- orthorhombic GdCa3NP2 (space group Immm): optPBE-vdW formation enthalpy -1.34 eV/atom